DFT results

We ran HSE06 on Mn3Ga4 in R-3m, #166 and found that its computed electronic band gap is 0.00 eV.
When a (11-20)-oriented CsO3Br surface in R3m, #160 (9.7-Å-thick slab) is calculated with r2SCAN+D4, the computed electronic band gap is 4.73 eV.
When a (001)-oriented Ca4PbTe5 surface in I4/mmm, #139 (15.8-Å-thick slab) is calculated with r2SCAN+rVV10, the computed electronic band gap is 1.57 eV.
We ran HSE06 on a (110)-oriented Sr2OsH6 surface in Fm-3m, #225 (8.0-Å-thick slab) and found that its computed electronic band gap is 2.47 eV.
We ran GW (G0W0 from HSE06) on Rb2SrZn2Se3S in Cm and found that its computed electronic band gap is 3.36 eV.
We ran TPSS on the (11-20) surface of In2S3 in R-3c (13.1 Å film) and found that its computed electronic band gap is 0.71 eV. When bulk In2S3 (β, I41/amd) is measured, the band gap is 2.1 eV (indirect).
When a (110)-cut slab of Sr2Sn2Bi (slab thickness of about 9 Å, indexed in the ordered cell, Sn atoms nearest the surface replaced with Cd) is calculated with HSE06, the computed electronic band gap is 0.00 eV.
We ran HSE06 on the (100) surface of Pt7SnSb2 in I4/mmm (5.9 Å film) and found that its computed electronic band gap is 0.00 eV.
We ran TM on a (001)-cut slab of Mg3PdIn (slab thickness of about 9 Å, indexed in the ordered cell, In atoms nearest the surface replaced with Al) and found that its computed electronic band gap is 0.00 eV.
When a (010)-oriented ordered Cd0.75Hg0.25Se0.25Te0.75 surface in Cm, #8 (9.1-Å-thick slab) is calculated with r²SCAN, the computed electronic band gap is 1.47 eV.
When a two-dimensional (2D) nanosheet of Sb2STe2 in R-3m, #166 (1 monolayer) is calculated with rVV10, the computed electronic band gap is 0.74 eV.
When a (0001)-oriented Ag3CuIn3 surface in P63/mmc, #194 (11.2-Å-thick slab) is calculated with r²SCAN, the computed electronic band gap is 0.00 eV.
When a (0001)-oriented Mo2Cr surface in P-3m1, #164 (10.6-Å-thick slab) is calculated with PBEsol, the computed electronic band gap is 0.00 eV.
When NiMoO4 in Cmcm, #63 is calculated with HISS, the computed electronic band gap is 5.19 eV. In experiments on NiMoO4 (C2/m), the optical gap is 2.81 eV (powder, UV-Vis diffuse reflectance).
When a (10-10)-oriented CaMgPt2Al2 surface in P-3m1, #164 (15.2-Å-thick slab) is calculated with PBEsol, the computed electronic band gap is 0.00 eV.
We ran HSE06 on a (110)-oriented TiV5 surface in C2/m, #12 (7.3-Å-thick slab) and found that its computed electronic band gap is 0.00 eV.